First-principles data

| Compound | Space group | Theory | Result |
|---|---|---|---|
| IrPt₃Sb₈ | R-3, rhombohedral | PBEsol | elastic constant C44 64.70 GPa; Poisson's ratio (Hill average) 0.318 |
| WRuGe2 | Fm-3m | PBEsol | elastic constant C44 32.13 GPa; Poisson's ratio (Hill average) 0.402; longitudinal speed of sound in a polycrystal 4.790 km/s; transverse speed of sound in a polycrystal 1.939 km/s; elastic Debye temperature 269.6 K |
| BaNiSi | P4/nmm | MACE-MPA-0 (machine-learned potential) | elastic constant C44 10.46 GPa; Poisson's ratio (Hill average) 0.249; longitudinal speed of sound in a polycrystal 3.411 km/s; transverse speed of sound in a polycrystal 1.972 km/s; elastic Debye temperature 214.4 K |
| YZr₃Cu₂ | P4mm, tetragonal | PET-OMat-S (machine-learned potential) | elastic constant C44 46.51 GPa; Poisson's ratio (Hill average) 0.325; longitudinal speed of sound in a polycrystal 4.474 km/s; transverse speed of sound in a polycrystal 2.278 km/s; elastic Debye temperature 277.6 K |